Calculated properties

With DFT (LDA), we obtain for a bilayer of WSSe (S-W-Se from the bottom) on WSSe (Se-W-S from the bottom) in AbA AbA stacking (at -2% biaxial strain, sites lettered from the bottom, anions in capitals) (remark: not checked against measurements) a relative stacking energy (AbA BcB set to zero) of 65.11 meV per unit cell and an interlayer spacing d (between the facing atomic planes) of 3.663 Å. Calculations on a bilayer of MoSSe (Se-Mo-S from the bottom) on MoSSe (S-Mo-Se from the bottom) midway between AbA BcB and AbA CaC stacking (at +2% biaxial strain, sites lettered from the bottom, anions in capitals) with rev-vdW-DF2 (remark: not checked against measurements; sensitive to the choice of valence shells) yield a relative stacking energy (AbA BcB set to zero) of 16.81 meV per unit cell and an interlayer spacing d (between the facing atomic planes) of 3.295 Å.